compound	space group	system	method	remark	result
Al₃Ru₂	I4/mmm	freestanding 0.44-nm-thick (110)-oriented thin film, thickness of 2 atomic planes	DFT-r2SCAN	magnetic here, unlike the bulk, perhaps spuriously	separation of atomic planes 1 and 2 from the top after relaxation 2.148 angstrom
TaSi₂	P6₂22	freestanding 0.78-nm-thick (10-11)-oriented thin film, 20 atomic planes thick, silicon outermost on each side, initially 0.67 Å from the silicon plane beneath	DFT-r2SCAN	-	separation of atomic planes 1 and 2 from the top after relaxation 0.002 angstrom; separation of atomic planes 2 and 3 from the top after relaxation 0.673 angstrom; separation of atomic planes 3 and 4 from the top after relaxation 0.479 angstrom
MoP	P-6m2	freestanding 1.13-nm-thick (11-20)-oriented thin film, 7 atomic planes, ordered array of 5.6 O adatoms per nm² on the upper surface	DFT-r2SCAN	magnetic here, unlike the bulk, perhaps spuriously	separation of atomic planes 1 and 2 from the top after relaxation 1.685 angstrom; separation of atomic planes 2 and 3 from the top after relaxation 1.608 angstrom; separation of atomic planes 3 and 4 from the top after relaxation 1.620 angstrom
Cu	Fm-3m	freestanding 1.14-nm-thick (110)-oriented thin film, 9 atomic planes, ordered array of 5.5 Cl adatoms per nm² on the upper surface	DFT-r2SCAN	-	separation of atomic planes 1 and 2 from the top after relaxation 1.269 angstrom; separation of atomic planes 2 and 3 from the top after relaxation 1.227 angstrom; separation of atomic planes 3 and 4 from the top after relaxation 1.300 angstrom